{"compound": "rhombohedral RhKBr6", "space_group": "No. 148", "method": "LDA", "remark": "doubtful: a missing or small moment may come from starting with too little spin, or none", "DOS near EF (about ±0.2 eV) [states/eV per atom]": 1.081}
{"compound": "Ti4PbC2Se", "space_group": "P-6m2", "system": "on the lattice of Zr4PbC2Se", "method": "r2SCAN", "DOS near EF (about ±0.2 eV) [states/eV per atom]": 0.551}
{"compound": "cubic iron mononitride", "space_group": "No. 216", "system": "at the lattice parameters of ZnN", "method": "PBEsol", "DOS near EF (about ±0.2 eV) [states/eV per atom]": 0.909, "average Fermi velocity [10⁵ m/s]": 2.879, "shear modulus (VRH average) [GPa]": 66.00, "Young's modulus E in the Hill approximation [GPa]": 157.8, "C11 [GPa]": 169.2, "C12 [GPa]": 45.11}
{"compound": "tetragonal molybdenum iron boride", "space_group": "No. 127", "system": "biaxially strained by +2.4% in the (110) plane", "method": "PBEsol", "DOS near EF (about ±0.2 eV) [states/eV per atom]": 0.559, "spin polarization P close to the Fermi level [%]": -33.72, "maximum local spin moment [Bohr magnetons]": 1.657, "energy difference ΔE with respect to the unstrained lattice [meV/atom]": 21.21, "direction-averaged in-plane stress σip (positive for tension) [GPa]": 13.37}